{"compound": "clean (111) surface of platinum", "system": "surface Pt atom (bonded to 9 Pt, and to C of the adsorbate; 0.2 Å above the adsorbate-free surface's top heavy atom) beside the adsorbed product of the step AlMe2(OiPr) → AlMe(OiPr)* + Me*, coverage 0.94 per nm²", "method": "r2SCAN ΔSCF on r2SCAN+rVV10 geometries", "remark": "its lab check passed, but had no case like this; the program warned about the relaxation's electronic state; the product may have lower forms", "Pt 4f7/2 core-level binding energy (CLBE, Fermi-level reference, aligned to one measured peak) [eV]": 71.50, "ΔBE(Pt 4f7/2) vs. the substrate peak [eV]": 0.43, "Pt 4f7/2 BE shift from the substrate line (initial-state part only) [eV]": -0.03, "screening component of the substrate-referenced platinum 4f7/2 binding-energy shift [eV]": 0.46}